Simulation summary

compound & space group & system & lab value & theory & remark & result \\
\hline
nickel chloride & P6₃mc & Al_Ni, sublattice concentration 1/18 & undoped NiCl2 (phase not stated): band gap = 4.7 eV (charge-transfer gap) & MN15 & doubtful & calculated widest gap near the Fermi level 2.174 eV; calculated gap between filled and empty levels 2.174 eV \\
CuTi4InSe8 & I-4m2 & neutral In-on-Ti antisite, 28-atom cell & - & PBEsol+DMFT & - & largest lasting moment of a d shell in the paramagnet 0.568 μB; largest instantaneous moment of a d shell 1.591 μB \\
Pt2AgS4 & I41/amd & Cl substituting for S, 1 in 16 & - & v2-sregTM & - & density of states within about 0.4 eV of the Fermi level 0.269 states/eV per atom \\
Mg₃ZnSe₄ & I-42m & - & - & PBEsol & - & shear modulus (Hill average) 17.26 GPa; Young's modulus (Hill average) 46.60 GPa; elastic constant C11 65.25 GPa; elastic constant C12 44.91 GPa; elastic constant C13 45.10 GPa; elastic constant C33 64.85 GPa \\
Ca2Zn4AlGe3 & P-4m2 & Ni substituting for Zn (site 3 of 3), 1 in 16 & - & PBEsol & - & substitution energy -0.98 eV \\
TiNbCAs & P-3m1 & (11-20) surface, 6.5 Å film & - & HSE06 & doubtful: it includes the strain energy of another functional's geometry & surface energy 2.41 J/m2 \\
Ti₂GeSi₃ & Pmm2 & (110) slab, 4.5-Å-thick slab & - & optPBE-vdW & - & density of states within about 0.2 eV of the Fermi level 0.655 states/eV per atom \\
MnFeAl₂ & I-4m2 & (100) slab, 3.6-Å-thick slab & - & PBEsol+SOC & - & net magnetic moment 0.85 μB/atom \\